Simulation summary

PBEsol predicts that the band of the bend of SiH bonded to three Si (4 modes per cell) at the reacting site after the step SiH2Cl* → SiH* + HCl(g) (at two bonded surface atoms (Si-SiH2Cl and Si-H)) on (110)-oriented silicon with hydrogen surface termination outside the reaction site (cell covering 1.3 square nanometres) (remark: not checked against measurements; the product may have lower forms) has an infrared intensity I⊥ (per cell, field perpendicular to the surface plane) of 0.7 km/mol.

r2SCAN+rVV10 predicts that the band of the rock of SiH3 bonded to O (2 modes per cell) at the reacting site after the step O-H* + SiH3(NiPr2) → O-SiH3* + HNiPr2 on Q³ α-cristobalite SiO2(101) surface (4.9 SiOH nm⁻²) (cell covering 1.6 square nanometres) (remark: not checked against measurements; the product may have lower forms; less sure, as it couples to atoms that were held) has an infrared intensity I⊥ (per cell, field perpendicular to the surface plane) of 5.6 km/mol.

r2SCAN+rVV10 predicts that the band of the rock of CH3 bonded to C (mixed with the C-C stretch of CH3 bonded to C; the 3rd highest in wavenumber of 3 such; 2 modes per cell) at the reacting site after the step O-AlMe(OiPr)* + H2O → O-Al(OH)(OiPr)* + CH4 (earlier: AlMe2(OiPr) monomer binds at O-H and loses Me as CH4) on amorphous InGaZnO4 surface model (OH coverage = 6.9 nm⁻²) (cell covering 1.2 square nanometres) (remark: not checked against measurements; one small patch, and a learned potential made the glass; the product may have lower forms) has an infrared intensity I⊥ (per cell, field perpendicular to the surface plane) of 1.2 km/mol.

r2SCAN+rVV10 gives the band of the rock of CH3 bonded to N (the 4th highest in wavenumber of 4 such; 5 modes per cell) at the reacting site after the step N-H* + Hf(NMe2)4 → N-Hf(NMe2)3* + HNMe2 on a-Si3N4 with NH2 and NH surface densities of 4.3 and 4.3 nm⁻² (cell covering 1.2 square nanometres) (remark: not checked against measurements; one small patch, and a learned potential made the glass; the product may have lower forms) an infrared intensity I⊥ (per cell, field perpendicular to the surface plane) of 8.1 km/mol.

PBEsol gives the band of the O-H stretch of hydrogen-bonded OH bonded to two Hf (one mode per cell) at the reacting site after the step O-H* + O-MoO2Cl* → (O)2MoO2* + HCl (earlier: MoO2Cl2 binds at O-H and loses Cl as HCl) on hydroxylated m-HfO2(001) with 7.6 bridging OH/nm² (cell covering 1.1 square nanometres) (remark: not checked against measurements; the product may have lower forms; rough, from few k-points) an integrated IR absorption intensity per cell, summed over both in-plane polarisations of 3700 km/mol.

PBEsol gives the band of the bend of OH bonded to two Al (mixed with the bend of OH bonded to two Al and Hf; the 3rd highest in wavenumber of 3 such; one mode per cell) at the reacting site before the step O-H* + (O)2HfCl2* → (O)3HfCl* + HCl (earlier: HfCl4 binds at O-H and loses Cl as HCl, then the grafted group loses Cl as HCl to another O-H) on hydroxylated α-Al2O3(0001) (15.3 bridging OH/nm²) (cell covering 1.4 square nanometres) (remark: not checked against measurements; rough, from few k-points) an integrated IR absorption intensity per cell, summed over both in-plane polarisations of 360 km/mol.

PBEsol gives the band of the Ta-Cl stretch of Cl bonded to Ta (one mode per cell) at the reacting site after the step TaCl5 → TaCl4* + Cl* on pristine Ir(111) (cell covering 1.0 square nanometres) (remark: not checked against measurements; the product may have lower forms) an infrared intensity I⊥ (per cell, field perpendicular to the surface plane) of 21 km/mol.

rev-vdW-DF2 gives the band of the antisymmetric C-H stretch of CH3 bonded to Al (2 modes per cell) at the reacting site after the step AlMe3 → AlMe2* + Me* on Ru(0001), with a quarter layer of O in hcp hollows (2×2) (1.0 nm² cell) (remark: not checked against measurements; the product may have lower forms) an infrared intensity I⊥ (per cell, field perpendicular to the surface plane) of 2.6 km/mol.